Calculated properties

clean NiAl(110) with adsorbed NbCl₅ (molecular adsorption, coverage 1.08 nm⁻²) was studied in vdW-DF2 (remark: the same calculation in r2SCAN+rVV10 missed its lab check), where its adsorption energy (negative if bound) equals -1.17 eV.